Calculated properties

| crystal | system | theory | remark | result |
|---|---|---|---|---|
| scission of surface-bound CCHC(C)CO into surface-bound CCHCC and CO on Ru(10-11) | - | RPBE//rev-vdW-DF2 | not checked against measurements | reaction energy for separately adsorbed reactants and products -0.61 eV |
| isolated Si⁰–Sc⁰ atom pair | Sc → Si (at rest), vs. E_lab, classical scattering on the repulsive part of V(r), lowest state found | scalar-relativistic r2SCAN | not checked against measurements | nuclear contribution to the stopping cross section at 260 eV 400 eV Å²; nuclear contribution to the stopping cross section at 780 eV 680 eV Å²; nuclear contribution to the stopping cross section at 2601 eV 984 eV Å²; nuclear contribution to the stopping cross section at 7802 eV 1300 eV Å² |
| anatase phase of TiO2 | biaxially strained (112) film, ε = -3%, space group C2/c | r2SCAN+rVV10 | not checked against measurements | proportion of the valence band edge derived from oxygen states 0.97; Ti-projected weight of the conduction band edge 0.97 |
| glassy InGaZnO4 | In atom (bonded to 6 O and 1 H; to 6 O without the defect; 2.08 Å from the defect) at an O vacancy holding one H (charge -1; as H on metal; the missing O was bonded to 2 In, 1 Ga and 1 Zn; nearest metals In at 1.6 Å, In at 2.0 Å, Zn at 2.2 Å, Ga at 3.3 Å and Ga at 3.4 Å) | r2SCAN meta-GGA | not checked against measurements; a learned potential made the glass; metals trap two of the electrons, and in HSE06 such forms are almost never as stable as charge +1; without the cell's charged background, about 0.2 eV higher per unit of positive charge; with the core hole its sign may differ | initial-state contribution to the In 1s binding energy shift from the average over In atoms in the defect-free film 0.22 eV; initial-state indium 1s core-electron binding energy minus that of the same atom without the defect 0.37 eV |